Calculated properties

With DD-PBE0 on HSE06 geometries, we obtain for a vacancy–H defect pair (V_B–H_i) in cubic boron nitride (charge +1, spin 3/2, about C3v symmetry, nucleus: H with 1 N at 1.03 Å, part of the defect, 2.04 Å from the atom with the most spin) (remark: a state with opposed spins is lower; not HSE06's ground state) an isotropic ¹H hyperfine coupling a of -2.40 MHz, an axial ¹H hyperfine coupling b (A∥ = a + 2b) of 4.59 MHz and a net spin on the atom (in its Voronoi cell) of 0.081 electrons.
Calculations on a H–H defect pair (H_i–H_i) in theta-aluminium oxide (charge -1, spin 1/2, about C1 symmetry, nucleus: H with 2 Al at 1.62 to 1.63 Å, part of the defect, 2.18 Å from the atom with the most spin) with DD-PBE0 on HSE06 geometries (remark: this charge is never the stable one) yield an isotropic ¹H hyperfine coupling a of -0.01 MHz, an axial ¹H hyperfine coupling b (A∥ = a + 2b) of 4.05 MHz and a net spin on the atom (in its Voronoi cell) of -0.001 electrons.